Computed values

1. Y2Co3Ru (R-3m, No. 166), no spin: r2SCAN volume 15 A^3/atom